{"formula": "chalcopyrite copper aluminum diselenide", "sg": "I4̄2d, no. 122", "xc": "r2SCAN meta-GGA", "lattice parameter a [angstrom]": 5.593, "unit-cell parameter c [angstrom]": 11.04, "experimental value": "a = 5.617, c = 10.92 Å (chalcopyrite, 298 K)"}
{"formula": "phi-AgIn₂", "sg": "I4/mcm, no. 140", "case": "mercury-on-indium substitution, 1 of 16 replaced", "xc": "r2SCAN meta-GGA", "lattice parameter a [angstrom]": 6.841, "unit-cell parameter c [angstrom]": 5.777, "average bond length at the dopant site (15 nearest neighbors) [angstrom]": 3.380, "change in average atomic volume [%]": 0.004}
{"formula": "LaCuIrGe₂", "sg": "I4̄m2, no. 119", "case": "rhodium-on-iridium substitution, 1 of 5 replaced", "xc": "r2SCAN meta-GGA", "lattice parameter a [angstrom]": 4.226, "unit-cell parameter c [angstrom]": 10.40, "average bond length at the dopant site (4 nearest neighbors) [angstrom]": 2.463, "change in average atomic volume [%]": -0.083}
{"formula": "Ta₂NbGa₂", "sg": "P4/mbm, no. 127", "case": "hafnium-on-tantalum substitution, 1 of 12 replaced", "xc": "r2SCAN meta-GGA", "lattice parameter a [angstrom]": 6.890, "unit-cell parameter c [angstrom]": 3.509, "average bond length at the dopant site (6 nearest neighbors) [angstrom]": 2.720, "change in average atomic volume [%]": 0.747}
{"formula": "ordered MgS₀.₂₅Se₀.₇₅", "sg": "Pmn2₁, no. 31", "xc": "r2SCAN meta-GGA", "lattice parameter a [angstrom]": 8.347, "b [angstrom]": 7.228, "unit-cell parameter c [angstrom]": 6.721}
{"formula": "L12 NbRu3", "sg": "Pm-3m", "case": "Cr substituting for Ru, 1 in 24", "xc": "DFT (PBEsol)", "lattice parameter a [angstrom]": 3.850, "average bond length at the dopant site (12 nearest neighbors) [angstrom]": 2.717, "change in average atomic volume [%]": -0.124}
{"formula": "TaMoN", "sg": "P4/nmm, no. 129", "case": "zirconium-on-molybdenum substitution, 1 of 8 replaced", "xc": "r2SCAN meta-GGA", "lattice parameter a [angstrom]": 3.093, "unit-cell parameter c [angstrom]": 7.859, "mean shortest interatomic distance from the doping site [angstrom]": 2.317, "change in average atomic volume [%]": 1.624}
{"formula": "Mg₂ZrPt₉", "sg": "P4/mmm, no. 123", "case": "zinc-on-platinum substitution (site 1 of 4), 1 of 18 replaced", "xc": "r2SCAN meta-GGA", "lattice parameter a [angstrom]": 3.983, "unit-cell parameter c [angstrom]": 11.72, "average bond length at the dopant site (12 nearest neighbors) [angstrom]": 2.795, "change in average atomic volume [%]": -0.108}